Simulation summary

| Compound | Symmetry | System | Theory | Remark | Result |
|---|---|---|---|---|---|
| α-quartz SiO2(0001) with 9.7 geminal silanols per nm², after 9.7 exchanges per nm² of OH for F | - | one impact of a neutral 25 eV Ar atom, incident along the normal, aimed at a point 0.1 Å from the highest Si atom, on a line that passes 0.91 Å from F 1.3 Å above the top and 0.10 Å from Si at the top, slab at 0 K | r2SCAN molecular dynamics | one trajectory, not a mean | maximum depth d_max of Ar below the topmost host atom (negative above it) -1.29 Å; smallest projectile–F internuclear distance during the collision 1.67 Å; smallest projectile–O internuclear distance during the collision 2.30 Å; smallest projectile–Si internuclear distance during the collision 1.82 Å |
| amorphous HfO₂ surface at a coverage of 6.7 OH per nm² | - | C atom (in C12H29N3Ta; bonded to N and 3 C) of the adsorbed product of the step O-H* + Ta(NtBu)(NEt2)3 → O-Ta(NtBu)(NEt2)2* + HNEt2, coverage 0.84 per nm² | PBEsol ΔSCF on r2SCAN+rVV10 geometries | its lab check passed, but had no case like this; one small patch, and a learned potential made the glass; the product may have lower forms | binding energy Eb of the carbon 1s level with respect to the vacuum level of the surface without adsorbates (calibrated to one measured line) 290.11 eV |
| Ru(0001) (clean surface) | - | C atom (bonded to H and 2 C, and to 2 Ru of the surface; one of 2 alike) of intact adsorbed Pt(MeCp)Me3, coverage 0.99 per nm² | PBEsol ΔSCF on r2SCAN+rVV10 geometries | not checked against measurements; partly dissociated, with a bond stretched by over 18%; at best metastable, as a reacted form is lower | core-level C 1s binding-energy shift (relative to C bonded to H, 2 C and Pt in gaseous Pt(MeCp)Me3, a mean over 2 such atoms, after adding the adsorbate-free surface's work function) -0.58 eV |
| α-Al2O3 | R-3c | C on Al's site next to Hf on Al's site, charge +1, spin 1/2, about C3 symmetry, nucleus: Al with 6 O at 1.84 to 1.96 Å, 2.95 Å from the atom with the most spin, mean of 3 alike | HSE | this charge is never the stable one | quadrupole coupling constant CQ(²⁷Al) 5.42 MHz; EFG asymmetry parameter η 0.39; spin density integrated over the atom's Voronoi cell 0.003 electrons; s-orbital spin population in the atom's PAW sphere 0.001 electrons; PAW-sphere p spin population of the atom 0.001 electrons; Nd↑ − Nd↓ in the atom's PAW sphere 0.001 electrons |
| Si | - | Au_Si-Liᵢ, net spin 2 μB at charge 0 and 1 μB at charge -1 | HSE | the spin is unsure | transition level ε(0/−1) measured from the VBM 0.73 eV; transition level ε(0/−1) measured down from the CBM 0.41 eV |
| TiN(111)/o-Hf₀.₅Zr₀.₅O₂/TiN(111) capacitor with 5.6 excess O atoms/nm² | - | N atom (bonded to 1 Si at 1.86 Å and 5 Ti at 2.10 to 2.45 Å; bonded to the added Si; 0.9 Å into the electrode from the electrode's outer plane that the polarization points towards) at Si on Ti's site (in the electrode's outer plane that the polarization points towards) in a stack | r2SCAN ΔSCF | atoms' shifts narrowly missed their lab check; one small model of the interface; the oxide has a head-to-head domain wall | N 1s core-electron binding energy (CEBE) from the Fermi level, with one-line calibration to experiment 397.54 eV; ΔBE of N 1s (reference: mean line inside the electrode, defect absent) 0.56 eV |